- V_O + F near the Si4O5N2/Si(001) interface, Si side of interface 2, d = 0.6 Å: TASK (remark: one site in one model; shallow levels aren't counted) stable charge state at the Si VBM 1 e, equilibrium charge state at EF = EC in Si -1 e
- V_N + Cl near the Si3N4/Si(001) interface, Si side of interface 1, d = 0.1 Å: HISS (remark: one site in one model; shallow levels aren't counted; the defect moves or rebonds away from this site; includes a wider rearrangement of the stack) stable charge state at the Si VBM 2 e, equilibrium charge state at EF = EC in Si 0.00 e
- H interstitial near the SiO2–Si(111) interface, 2.0 Å from interface 1 in a-SiO2, bonded to 1 O for q = +1 and to 1 Si for q = -1: DFT-HSE06 (remark: one site in one model; shallow levels aren't counted; its rebonding leaves an atom further out short of a bond; the defect moves or rebonds away from this site; its depth differs with its charge) stable charge state at the Si VBM 1 e, equilibrium charge state at EF = EC in Si -1 e
- Si vacancy containing 2 H atoms close to the interface between Si2N2O and the underlying Si(001), Si side of interface 1, d = 3.5 Å: TASK (remark: one site in one model; shallow levels aren't counted; a broken-symmetry spin state) stable charge state at the Si VBM 1 e, equilibrium charge state at EF = EC in Si -1 e
- V_O + N near the Al2O3/Si(001) interface, 0.2 Å into amorphous Al2O3 from interface 1, the upper Si(001) face against Al2O3: DFT-HSE06 (remark: one site in one model; shallow levels aren't counted) stable charge state at the Si VBM 0.00 e, equilibrium charge state at EF = EC in Si -1 e
- an O vacancy with added 2 H near the interface of HfSiO4 on Si(001), 0.4 Å into the amorphous HfSiO4 from interface 1, the upper (001) face of Si against HfSiO4: HISS (remark: one site in one model; shallow levels aren't counted; the passivant doesn't stay bonded at the defect; its depth differs with its charge) stable charge state at the Si VBM 2 e, equilibrium charge state at EF = EC in Si 0.00 e